DFT results

1. (CH3)3CNH2* → CH3C(CH2)(CH3)NH2* + H* on Ru(0001) precovered with 7.9 CO/nm², 1.02 nm² surface supercell: harmonic transition-state theory on RPBE//rev-vdW-DF2 (remark: may be too fast, as any rise to the separated fragments isn't counted; the reactant is unbound in this method, so this means little) log10 of the forward rate constant in s⁻¹ at 200 °C 4.1, log10 of the forward rate constant in s⁻¹ at 300 °C 5.6, log10 of the forward rate constant in s⁻¹ at 400 °C 6.7
2. the reaction CH3OH* → CH3* + OH* on Ir(211) precovered with 1.6 acac per nm², 1.82 nm² cell, acac: acetylacetonate: harmonic transition-state theory on r2SCAN+rVV10//rev-vdW-DF2 (remark: the same calculation in rev-vdW-DF2 missed its lab check on clean surfaces' barriers; the layer has a lower arrangement that the search missed; the barrier may be too high, as the path starts above the reactants' lowest state; the search may have missed a lower arrangement of the layer) log10 of the forward rate constant in s⁻¹ at 200 °C -6.3, log10 of the forward rate constant in s⁻¹ at 300 °C -2.9, log10 of the forward rate constant in s⁻¹ at 400 °C -0.5, 300 °C reverse rate constant per site at unit coverages, log10(k/s⁻¹) -12.5, log₁₀ of the reaction probability per gas-surface collision at 300 °C, without blocking by the layer -8.9
3. CH3OH* → CH3O* + H* on Mo(110) precovered with 10.7 O/nm², 1.12 nm² surface supercell: harmonic transition-state theory on rev-vdW-DF2 (remark: this method missed its lab check on clean surfaces' barriers; the layer has a lower arrangement that the search missed) log10 of the forward rate constant in s⁻¹ at 200 °C 7.5, log10 of the forward rate constant in s⁻¹ at 300 °C 8.4, log10 of the forward rate constant in s⁻¹ at 400 °C 9.0
4. reaction Rh(MeCp)(chd)* → Rh(chd)* + (MeCp)* on Rh(111) precovered with 7.6 CO per nm², 1.57 nm² cell, chd: 1,3-cyclohexadiene: harmonic transition-state theory on r2SCAN+rVV10//rev-vdW-DF2 (remark: the same calculation in rev-vdW-DF2 missed its lab check on clean surfaces' barriers; the saddle is mainly another motion than the bond's breaking; the slab's lower magnetic state isn't used; may be too fast, as any rise to the separated fragments isn't counted) log10 of the forward rate constant in s⁻¹ at 200 °C 8.9, log10 of the forward rate constant in s⁻¹ at 300 °C 9.5, log10 of the forward rate constant in s⁻¹ at 400 °C 9.9
5. reaction Ni(acac)2* → Ni(acac)* + acac* on Al/Ni-terminated NiAl(110) precovered with 21.9 Ni per nm², 1.64 nm² cell, acac: acetylacetonate: harmonic transition-state theory on optB88-vdW//rev-vdW-DF2 (remark: the same calculation in rev-vdW-DF2 missed its lab check on clean surfaces' barriers; the program warned about an electronic state; only an estimate, as no saddle converged; may be too fast, as any rise to the separated fragments isn't counted) log10 of the forward rate constant in s⁻¹ at 200 °C 5.8, log10 of the forward rate constant in s⁻¹ at 300 °C 7.3, log10 of the forward rate constant in s⁻¹ at 400 °C 8.4
6. reaction SiH3N(CH3)2* → N(CH3)2* + SiH3* on Si-terminated tetragonal MoSi2(112) precovered with 4.0 N(CH3)2 per nm², 1.24 nm² surface supercell: harmonic transition-state theory on rev-vdW-DF2 (remark: this method missed its lab check on clean surfaces' barriers; the surface itself rearranges; DFT didn't follow the whole path; may be too fast, as any rise to the separated fragments isn't counted) log10 of the forward rate constant in s⁻¹ at 200 °C -7.8, log10 of the forward rate constant in s⁻¹ at 300 °C -4.7, log10 of the forward rate constant in s⁻¹ at 400 °C -2.6, log₁₀ of the reaction probability per gas-surface collision at 300 °C, without blocking by the layer -18.1
7. reaction RuCp2* → Ru(Cp)* + (Cp)* on Al-terminated RuAl(100) precovered with 2.5 (Cp) per nm², 1.61 nm² surface supercell: harmonic transition-state theory on RPBE//rev-vdW-DF2 (remark: only an estimate, as no saddle converged; may be too fast, as any rise to the separated fragments isn't counted; the reactant is unbound in this method, so this means little) log10 of the forward rate constant in s⁻¹ at 200 °C -24.1, log10 of the forward rate constant in s⁻¹ at 300 °C -17.8, log10 of the forward rate constant in s⁻¹ at 400 °C -13.4